Computed values

formula  symmetry  system  functional  remark  net spin moment of the cell [μB]
Mo-Co-Ga compound MoCoGa  I4mm, tetragonal  neutral Mo antisite on the Ga site, periodic cell with 27 atoms  HISS  doubtful  16.13